crystal, symmetry, case, method, remark, "E_ads(dissociated H2, adjacent fragments, RPBE) [eV]"
RbV4O10, C2/m, (001) surface, RPBE, "on (001), next to O and V", 1.50
AlGa3Cu12(111) surface, Im-3m, -, RPBE, "on (111), next to Al and Cu", 0.44
Ba20OTe19(001) surface, P-1, -, RPBE, "on (001), next to Ba and O", -0.34